| compound | case | method | remark | result |
|---|---|---|---|---|
| F⁻-induced Si–O bond scission in the SiO2 model cluster Si(OH)3-OSi(OH)3 in water | 6 further explicit waters, etchant at 1 mol/L, associative path | PBE0-D3(BJ)/SMD//B3LYP-D4 | this method missed its lab check | activation free energy at 25 °C (largest rise from the reactants or any earlier minimum) 65.7 kJ/mol; log10(k_Eyring/s⁻¹) per bond at 25 °C with 1 mol/L etchant 1.3 |
| Si–O bond rupture by aqueous OH⁻ attack on borosilicate glass modeled as the SiF3–OB(OH)3⁻ cluster | 3 further explicit waters, etchant at 1 mol/L, a second alternative to the lowest path found, associative path | PBE0-D3(BJ)/SMD//B3LYP-D4 | this method missed its lab check; continuum solvation is poor at so high a charge | activation free energy at 25 °C (largest rise from the reactants or any earlier minimum) 59.4 kJ/mol |
| breaking of the silicon-silicon bond in Si(OH)3-SiH3 (a molecular model of silicon) by HF under aqueous conditions | 1 further explicit water, etchant at 1 mol/L, associative path | ωB97M-V/C-PCM//B3LYP-D4 | this method missed its lab check | activation free energy at 25 °C (largest rise from the reactants or any earlier minimum) 110.2 kJ/mol; log10(k_Eyring/s⁻¹) per bond at 25 °C with 1 mol/L etchant -6.5 |
| cleavage of the Si–O bond in Si(CH3)(OH)2-OH, a molecular model of low-k organosilicate glass, by aqueous H3PO4 | 3 further explicit waters, etchant at 1 mol/L, associative path | PBE0-D3(BJ)/SMD//B3LYP-D4 | this method missed its lab check | activation free energy at 25 °C (largest rise from the reactants or any earlier minimum) 70.6 kJ/mol; log10(k_Eyring/s⁻¹) per bond at 25 °C with 1 mol/L etchant 0.4 |
| the aqueous cleavage of the Si-N bond of Si(NH2)2F-NHSiH3 (a cluster model of silicon nitride) by H3PO4 | no further explicit waters, etchant at 1 mol/L, associative path | PBE0-D3(BJ)/SMD//B3LYP-D4 | this method missed its lab check; probably overstates the barrier, as another protonated group would leave first; ωB97M-V's Si-N barriers are far below those from measured etch rates | overall free-energy barrier ΔG‡ (25 °C, largest climb from the reactants or any earlier minimum, even an off-pathway one) 54.7 kJ/mol; log10(k_Eyring/s⁻¹) per bond at 25 °C with 1 mol/L etchant 3.2 |
| water-induced Ge–Si bond scission in aqueous GeHF2-SiH3 (a molecular model of SiGe) | 3 further explicit waters, in pure water, an alternative to the lowest path found, associative path | DLPNO-CCSD(T)/CBS//B3LYP-D4 plus ωB97M-V/SMD solvation | this method missed its lab check; rough, as a constrained structure stands in for a saddle; ωB97M-V's barriers for Ge and SiGe are far above those from measured etch rates | activation free energy at 25 °C (largest rise from the reactants or any earlier minimum) 187.4 kJ/mol |
| F⁻-induced Ge–Si bond scission in the SiGe model cluster Ge(SiH3)(OH)2-SiH3 in water | 6 further explicit waters, etchant at 1 mol/L, direct path with no adduct | r2SCAN-D4/SMD//B3LYP-D4 | this method missed its lab check; ωB97M-V's barriers for Ge and SiGe are far above those from measured etch rates | activation free energy at 25 °C (largest rise from the reactants or any earlier minimum) 123.9 kJ/mol; log10(k_Eyring/s⁻¹) per bond at 25 °C with 1 mol/L etchant -8.9 |
| aqueous cleavage of the Si-N bond of SiF3-NHSiH3 (a cluster model of silicon nitride) by water (helped by NH4⁺) | 3 further explicit waters, etchant at 1 mol/L, associative path | ωB97M-V/SMD//B3LYP-D4 | this method missed its lab check; ωB97M-V's Si-N barriers are far below those from measured etch rates | activation free energy at 25 °C (largest rise from the reactants or any earlier minimum) 31.5 kJ/mol; log10(k_Eyring/s⁻¹) per bond at 25 °C with 1 mol/L etchant 7.3; Eyring log(k2/M⁻¹ s⁻¹) per bond at 25 °C and infinite dilution 7.3 |
| wet-etch step in which aqueous H2PO4⁻ breaks the Si-O bond of the SiO2 cluster model Si(OH)2F-OSiH3 | 3 further explicit waters, etchant at 1 mol/L, associative path | ωB97M-V/C-PCM//B3LYP-D4 | this method missed its lab check | activation free energy at 25 °C (largest rise from the reactants or any earlier minimum) 40.4 kJ/mol; log10(k_Eyring/s⁻¹) per bond at 25 °C with 1 mol/L etchant 5.7 |
| the aqueous cleavage of the Si-O bond of Si(OH)-O at a corner of the cube Si8O12, whose other corners bear H (a cluster model of SiO2) by F⁻ | 3 further explicit waters, etchant at 1 mol/L, associative path | ωB97M-V/SMD//B3LYP-D4 | this method missed its lab check; B3LYP-D4 and ωB97M-V disagree, so the saddle may be misplaced | activation free energy at 25 °C (largest rise from the reactants or any earlier minimum) 122.1 kJ/mol; log10(k_Eyring/s⁻¹) per bond at 25 °C with 1 mol/L etchant -8.6; Eyring log(k2/M⁻¹ s⁻¹) per bond at 25 °C and infinite dilution -6.7 |
| aqueous cleavage of the Sn-O bond of Sn(OH)3-OGa(OH)2(H2O) (a cluster model of an oxide of In, Ga, Zn or Sn, such as IGZO or ITO) by HF2⁻ | 3 further explicit waters, etchant at 1 mol/L, an alternative to the lowest path found, a path on which the metal first binds the new group | ωB97M-V/SMD//B3LYP-D4 | this method missed its lab check; the metal has fewer neighbors than in many solids, so may react far more easily than its film; the metal may hold too few waters; ωB97M-V's barriers on metals are below measured ones; forms with a further bridge, which can be much lower, were left out | activation free energy at 25 °C (largest rise from the reactants or any earlier minimum) 55.4 kJ/mol |
| the aqueous cleavage of the W-O bond of WO2(OH)-OWO2OH (a cluster model of WO3) by HO2⁻ (keeping its O-O bond) | 3 further explicit waters, etchant at 1 mol/L, a path on which the metal first binds the new group | ωB97M-V/SMD//B3LYP-D4 | this method missed its lab check; rough, as its top isn't a saddle; the metal has fewer neighbors than in many solids, so may react far more easily than its film; the metal may hold too few waters; ωB97M-V's barriers on metals are below measured ones; forms with a further bridge, which can be much lower, were left out | activation free energy at 25 °C (largest rise from the reactants or any earlier minimum) 26.7 kJ/mol; log10(k_Eyring/s⁻¹) per bond at 25 °C with 1 mol/L etchant 8.1 |
| aqueous cleavage of the Si-O bond of Si(OH)2-O in the ring Si(OH)2O(Si(OH)2O) (a cluster model of strained SiO2) by HF | 3 further explicit waters, etchant at 1 mol/L, associative path | LC-ωPBE-D3(BJ)/SMD//B3LYP-D4 | this method missed its lab check | activation free energy at 25 °C (largest rise from the reactants or any earlier minimum) 28.2 kJ/mol; log10(k_Eyring/s⁻¹) per bond at 25 °C with 1 mol/L etchant 7.8 |
| aqueous cleavage of the Si-Si bond of Si(AsH2)(SiH3)(OH)-SiH3 (a cluster model of silicon with arsenic) by OH⁻ | 3 further explicit waters, etchant at 1 mol/L, associative path | ωB97M-V/SMD//B3LYP-D4 | this method missed its lab check | activation free energy at 25 °C (largest rise from the reactants or any earlier minimum) 54.6 kJ/mol; log10(k_Eyring/s⁻¹) per bond at 25 °C with 1 mol/L etchant 3.2; Eyring log(k2/M⁻¹ s⁻¹) per bond at 25 °C and infinite dilution 5.6 |
| aqueous reaction of H3PO4 with Si(NHSiH3)2(OH)–NHSiH3 (a molecular model of silicon nitride) to cleave the Si–N linkage | 3 further explicit waters, etchant at 1 mol/L, associative path | PBE0-D3(BJ)/SMD//B3LYP-D4 | this method missed its lab check; the vibrations don't confirm a saddle; ωB97M-V's Si-N barriers are far below those from measured etch rates | activation free energy at 25 °C (largest rise from the reactants or any earlier minimum) 41.4 kJ/mol; log10(k_Eyring/s⁻¹) per bond at 25 °C with 1 mol/L etchant 5.5 |
| the aqueous cleavage of the Ge-H bond of GeH3-H by F⁻ | 3 further explicit waters, etchant at 1 mol/L, direct path with no adduct | ωB97M-V/C-PCM//B3LYP-D4 | this method missed its lab check; ωB97M-V's barriers for Ge and SiGe are far above those from measured etch rates | activation free energy at 25 °C (largest rise from the reactants or any earlier minimum) 165.8 kJ/mol; log10(k_Eyring/s⁻¹) per bond at 25 °C with 1 mol/L etchant -16.2 |
| breaking of the Si–N bond by aqueous H3PO4 in a Si(NHSiH3)(OSiH3)(OH)-NHSiH3 cluster representing silicon oxynitride | 3 further explicit waters, etchant at 1 mol/L, an alternative to the lowest path found, associative path | LC-ωPBE-D3(BJ)/SMD//B3LYP-D4 | this method missed its lab check; ωB97M-V's Si-N barriers are far below those from measured etch rates | activation free energy at 25 °C (largest rise from the reactants or any earlier minimum) 47.1 kJ/mol |
| Si–O bond cleavage in the silicon oxynitride cluster model SiF3-OSi(NH2)3 by F⁻ in aqueous solution | 3 further explicit waters, etchant at 1 mol/L, associative path | LC-ωPBE-D3(BJ)/SMD//B3LYP-D4 | this method missed its lab check | activation free energy at 25 °C (largest rise from the reactants or any earlier minimum) 51.6 kJ/mol; log10(k_Eyring/s⁻¹) per bond at 25 °C with 1 mol/L etchant 3.8 |
| aqueous scission of the silicon–oxygen bond in SiF3-OSi(OH)3 (a molecular model for SiO2) by H3PO4 in the presence of H3O⁺ | 3 further explicit waters, etchant at 1 mol/L, its parts already together, associative path | ωB97M-V/SMD//B3LYP-D4 | this method missed its lab check | activation free energy at 25 °C (largest rise from the reactants or any earlier minimum) 50.4 kJ/mol; log10 k (Eyring, per bond, k in s⁻¹, 25 °C, 1 M preassociated etchant) 4.0 |
| In-Sb bond breaking by HF(aq) in InSb modeled as an InCl2(H2O)-SbH2 cluster | 3 further explicit waters, etchant at 1 mol/L, a path on which the metal first binds the new group | ωB97M-V/C-PCM//B3LYP-D4 | this method missed its lab check; the metal has fewer neighbors than in many solids, so may react far more easily than its film; the metal may hold too few waters; ωB97M-V's barriers on metals are below measured ones | activation free energy at 25 °C (largest rise from the reactants or any earlier minimum) 121.9 kJ/mol; log10(k_Eyring/s⁻¹) per bond at 25 °C with 1 mol/L etchant -8.6 |
| aqueous cleavage of the B-O bond of B(OH)2-OSi(OH)3 (a cluster model of borosilicate glass) by NH2OH (by its O) | 3 further explicit waters, etchant at 1 mol/L, an alternative to the lowest path found, associative path | ωB97M-V/C-PCM//B3LYP-D4 | this method missed its lab check | activation free energy at 25 °C (largest rise from the reactants or any earlier minimum) 71.1 kJ/mol |
| the aqueous cleavage of the Zr-O bond of Zr(OH)3-OSi(OH)3 (a cluster model of a silicate of Zr) by H3PO4 | 3 further explicit waters, etchant at 1 mol/L, a path on which the metal first binds the new group | LC-ωPBE-D3(BJ)/SMD//B3LYP-D4 | this method missed its lab check; the metal has fewer neighbors than in many solids, so may react far more easily than its film; the metal may hold too few waters; ωB97M-V's barriers on metals are below measured ones; forms with a further bridge, which can be much lower, were left out | activation free energy at 25 °C (largest rise from the reactants or any earlier minimum) 52.4 kJ/mol; log10(k_Eyring/s⁻¹) per bond at 25 °C with 1 mol/L etchant 3.6 |
| aqueous cleavage of the Si-N bond of Si(NH2)3-NH2 (a cluster model of silicon nitride) by NH2OH (by its O) | 3 further explicit waters, etchant at 1 mol/L, an alternative to the lowest path found, associative path | DLPNO-CCSD(T)/CBS//B3LYP-D4 plus ωB97M-V/SMD solvation | this method missed its lab check; ωB97M-V's Si-N barriers are far below those from measured etch rates | activation free energy at 25 °C (largest rise from the reactants or any earlier minimum) 73.3 kJ/mol |
| the aqueous cleavage of the Si-Si bond of Si(OH)F-Si on an edge of a ten-atom cage cut from silicon and capped with H, as on a (100) face (a cluster model of silicon) by HF2⁻ | 3 further explicit waters, etchant at 1 mol/L, associative path | r2SCAN-D4/SMD//B3LYP-D4 | this method missed its lab check | activation free energy at 25 °C (largest rise from the reactants or any earlier minimum) 27.8 kJ/mol; log10(k_Eyring/s⁻¹) per bond at 25 °C with 1 mol/L etchant 7.9 |
| silicon–nitrogen bond rupture by H2O in a cluster model of polysilazane or hydrogen-rich nitride, SiH(NH2)2-NHSiH3, with assistance from H3PO4(aq) | 3 further explicit waters, etchant at 1 mol/L, an alternative to the lowest path found, associative path | LC-ωPBE-D3(BJ)/SMD//B3LYP-D4 | this method missed its lab check; rough, as a constrained structure stands in for a saddle; ωB97M-V's Si-N barriers are far below those from measured etch rates | activation free energy at 25 °C (largest rise from the reactants or any earlier minimum) 43.2 kJ/mol |
| wet-chemical oxidation by aqueous HO2⁻ of the Ge-H bond in Ge(GeH3)2(OH)-H (cluster model for germanium) | 3 further explicit waters, etchant at 1 mol/L, one-step oxidation | PBE0-D3(BJ)/SMD//B3LYP-D4 | this method missed its lab check; B3LYP-D4 and ωB97M-V disagree, so the saddle may be misplaced; ωB97M-V's barriers for Ge and SiGe are far above those from measured etch rates | activation free energy at 25 °C (largest rise from the reactants or any earlier minimum) 99.6 kJ/mol; log10(k_Eyring/s⁻¹) per bond at 25 °C with 1 mol/L etchant -4.7 |
| aqueous cleavage of the B-O bond of B(OH)2-OSi(OH)3 (a cluster model of borosilicate glass) by water (helped by F⁻) | 3 further explicit waters, etchant at 1 mol/L, associative path | ωB97M-V/C-PCM//B3LYP-D4 | this method missed its lab check | activation free energy at 25 °C (largest rise from the reactants or any earlier minimum) 43.0 kJ/mol; log10(k_Eyring/s⁻¹) per bond at 25 °C with 1 mol/L etchant 5.3 |
| wet-etch step in which aqueous OH⁻ breaks the Ga-As bond of the GaAs cluster model Ga(OH)2(H2O)-AsH2 | 4 further explicit waters, etchant at 1 mol/L, hydrolysis | r2SCAN-D4/SMD//B3LYP-D4 | this method missed its lab check; rough, as its top isn't a saddle; the metal has fewer neighbors than in many solids, so may react far more easily than its film; the metal may hold too few waters; ωB97M-V's barriers on metals are below measured ones | activation free energy at 25 °C (largest rise from the reactants or any earlier minimum) 81.5 kJ/mol; log10(k_Eyring/s⁻¹) per bond at 25 °C with 1 mol/L etchant -1.5 |
| hydrolysis of the Si–O bond in Si(OH)3-OHf(OH)3 (hafnium silicate cluster model) by water in aqueous solution | 3 further explicit waters, in pure water, associative path | ωB97M-V/C-PCM//B3LYP-D4 | this method missed its lab check; the metal has fewer neighbors than in many solids, so may react far more easily than its film; the metal may hold too few waters; forms with a further bridge, which can be much lower, were left out | activation free energy at 25 °C (largest rise from the reactants or any earlier minimum) 80.0 kJ/mol; log10 k (Eyring, per bond, k in s⁻¹, 25 °C, pure water) -1.2 |
| aqueous oxidation of the Si-H bond of Si(OSiH3)(SiH3)(OH)-H (a cluster model of silicon with oxygen) by HO2⁻ | 3 further explicit waters, etchant at 1 mol/L, multistep oxidation | r2SCAN-D4/SMD//B3LYP-D4 | this method missed its lab check | activation free energy at 25 °C (largest rise from the reactants or any earlier minimum) 37.3 kJ/mol; log10(k_Eyring/s⁻¹) per bond at 25 °C with 1 mol/L etchant 6.3 |
| aqueous silicon–silicon bond oxidation in the SiH(SiH3)F–SiH3 cluster model of Si with peracetic acid as the oxidizer | 3 further explicit waters, etchant at 1 mol/L, multistep oxidation | PBE0-D3(BJ)/SMD//B3LYP-D4 | this method missed its lab check | activation free energy at 25 °C (largest rise from the reactants or any earlier minimum) 63.4 kJ/mol; log10(k_Eyring/s⁻¹) per bond at 25 °C with 1 mol/L etchant 1.7 |
| aqueous cleavage of the Ga-O bond of Ga(OH)2(H2O)-OGa(OH)2(H2O) (a cluster model of Ga2O3) by oxalic acid | 3 further explicit waters, etchant at 1 mol/L, a path on which the metal first binds the new group | LC-ωPBE-D3(BJ)/SMD//B3LYP-D4 | this method missed its lab check; the metal has fewer neighbors than in many solids, so may react far more easily than its film; the metal may hold too few waters; ωB97M-V's barriers on metals are below measured ones; forms with a further bridge, which can be much lower, were left out | activation free energy at 25 °C (largest rise from the reactants or any earlier minimum) 56.1 kJ/mol; log10(k_Eyring/s⁻¹) per bond at 25 °C with 1 mol/L etchant 3.0 |